Simulation summary

OsF₆ in the solid state, molecular solid, orthorhombic Pnma, 4 formula units per unit cell by rev-vdW-DF2 (remark: the crystal's electronic state is unsure) => average Os–F bond length 1.868 angstrom, nearest F–F distance between neighbouring molecules 2.88 angstrom, minimum intermolecular Os–F distance 3.61 angstrom